DFT results

Formula & Space group & Method & Absorption of a small sphere in water (400 to 700 nm) [μm²/μm³] & Absorption of a small sphere in water (700 to 1350 nm) [μm²/μm³] \\
\hline
ZnIn4 & I4/mmm & r2SCAN & 2.9 & 0.79 \\
Al₃Au₂Ba & C2/m & r2SCAN & 17 & 4.1 \\
InPt₂Mg₂Sc₅ & P4/mbm & r2SCAN & 21 & 7.3 \\
Ta4NiGa & I422 & r2SCAN & 13 & 4.9 \\
Al₃GaZn & P2₁/m & r2SCAN & 2.5 & 0.57 \\
Ni₂Y₂Sb & P4/mbm & r2SCAN & 17 & 4.9 \\
Zn₅Au₂Ru & I4/mmm & r2SCAN & 14 & 6.2 \\
Sn₂RhMgSr & P4/nmm & r2SCAN & 23 & 8.3 \\
Ga₉NiSm₂Ge₂ & P4/nmm & r2SCAN & 10 & 3.4 \\
Sc₃BiN₂ & P6₃/mmc & r2SCAN & 27 & 5.8 \\
Cu₂BaSb₄ & Fddd & r2SCAN+rVV10 & 12 & 4.3 \\
Zn₂Pt₂Ba & I4/mmm & r2SCAN & 17 & 7.4 \\